LaAm3N4 (Cmmm)
functional: DFT-r2SCAN
states at the Fermi level per eV per atom of its element (La 5d): 0.17
states at the Fermi level per eV per atom of its element (La 4f): 0.018
states at the Fermi level per eV per atom of its element (Am 6d): 0.13
states at the Fermi level per eV per atom of its element (Am 5f): 1.18
states at the Fermi level per eV per atom of its element (N 2p): 0.11

YMgSb (I4/mmm)
functional: r²SCAN+rVV10
states at the Fermi level per eV per atom of its element (Y 4d): 0.73
states at the Fermi level per eV per atom of its element (Sb 5s): 0.010
states at the Fermi level per eV per atom of its element (Sb 5p): 0.088

LaIrGa2 (P2_1/m)
functional: DFT-r2SCAN
states at the Fermi level per eV per atom of its element (La 5d): 0.77
states at the Fermi level per eV per atom of its element (La 4f): 0.078
states at the Fermi level per eV per atom of its element (Ir 5d): 0.43
states at the Fermi level per eV per atom of its element (Ga 4s): 0.060
states at the Fermi level per eV per atom of its element (Ga 4p): 0.40

SrIrZnSn (R3m)
functional: DFT-r2SCAN
states at the Fermi level per eV per atom of its element (Sr 4d): 0.18
states at the Fermi level per eV per atom of its element (Ir 5d): 0.32
states at the Fermi level per eV per atom of its element (Zn 3d): 0.010
states at the Fermi level per eV per atom of its element (Sn 5s): 0.023
states at the Fermi level per eV per atom of its element (Sn 5p): 0.30

Tl3Sc2CrTe6 (C2/m)
functional: r²SCAN+rVV10
states at the Fermi level per eV per atom of its element (Tl 6s): 0.019
states at the Fermi level per eV per atom of its element (Tl 6p): 0.061
states at the Fermi level per eV per atom of its element (Sc 3d): 0.059
states at the Fermi level per eV per atom of its element (Cr 3d): 0.42
states at the Fermi level per eV per atom of its element (Te 5s): 0.011
states at the Fermi level per eV per atom of its element (Te 5p): 0.074

CaZrAu2Ga2 (P-6m2)
functional: DFT-r2SCAN
states at the Fermi level per eV per atom of its element (Ca 3d): 0.18
states at the Fermi level per eV per atom of its element (Zr 4d): 0.64
states at the Fermi level per eV per atom of its element (Au 5d): 0.039
states at the Fermi level per eV per atom of its element (Ga 4s): 0.010
states at the Fermi level per eV per atom of its element (Ga 4p): 0.10

AgCuHgSnSe4 (I-4)
functional: r²SCAN+rVV10
states at the Fermi level per eV per atom of its element (Ag 4d): 0.004
states at the Fermi level per eV per atom of its element (Cu 3d): 0.012
states at the Fermi level per eV per atom of its element (Hg 5d): 0.001
states at the Fermi level per eV per atom of its element (Sn 5s): 0.00
states at the Fermi level per eV per atom of its element (Sn 5p): 0.00
states at the Fermi level per eV per atom of its element (Se 4p): 0.008

Zr3Ni2PdAl3 (P-62m)
functional: DFT-r2SCAN
states at the Fermi level per eV per atom of its element (Zr 4d): 0.62
states at the Fermi level per eV per atom of its element (Ni 3d): 0.36
states at the Fermi level per eV per atom of its element (Pd 4d): 0.084
states at the Fermi level per eV per atom of its element (Al 3p): 0.20